First-principles data

Hg2Nb2O7 (Fd-3m) was studied in r2SCAN, where its atomic volume equals 13.1 Å³/atom. Within r2SCAN+U, Mg4W3O14 (C2/c) is found to have a highest magnetic moment on any atom of 0.81 μB, a saturation magnetic polarisation Js of 0.00 T and a ferromagnetic stabilization energy relative to the lowest competing magnetic order of -1 meV per magnetic atom. monoclinic CuIn15WSi7O40 (Pm) was studied in r2SCANh, where its atomic volume equals 14.3 Å³/atom. Within r2SCAN, Cs2CdZnSc2Se3S3 (Amm2) is found to have a density ρ of 4.34 g/cc, an energy relative to competing phases of 55 meV atom⁻¹ and a crystal binding energy relative to isolated atoms of 3.92 eV per atom. Within r2SCAN, tetragonal SrLaCoRuSi2 (P-4m2) is found to have a ΔEf of -0.62 eV per atom. Within r2SCAN, cubic perovskite SrCrO3 is found to have a net spin moment of 0.00 μ_B/atom. monoclinic Cs11La13N2Se3S20 (Pm) was studied in r2SCAN, where its density ρ equals 4.47 g/cc, its energy relative to competing phases equals 29 meV atom⁻¹ and its crystal binding energy relative to isolated atoms equals 4.85 eV per atom. Within r2SCAN+U, Al4Mo2O9 (C2/m) is found to have a net spin moment of 0.00 μ_B/atom. monoclinic RbCuGaAlS4 (C2/c) was studied in r2SCAN, where its density ρ equals 3.47 g/cc, its energy relative to competing phases equals 8 meV atom⁻¹ and its crystal binding energy relative to isolated atoms equals 3.98 eV per atom. orthorhombic Ba6Sr4Ac2Cu3O6N6 (Immm) was studied in r2SCAN (remark: the magnetic order is undecided), where its highest magnetic moment on any atom equals 0.13 μB, its saturation magnetic polarisation Js equals 0.02 T and its absolute DOS spin polarization at EF equals 83 %. monoclinic Co18Ge17B (Cm) was studied in r2SCAN, where its density ρ equals 8.02 g/cc, its energy relative to competing phases equals 81 meV atom⁻¹, its crystal binding energy relative to isolated atoms equals 4.38 eV per atom and its N(EF) equals 0.27 per eV per atom. tetragonal intermetallic Ca5Pt3(001) (I4/mcm) was studied in r2SCAN, where its work function φ equals 3.14 eV.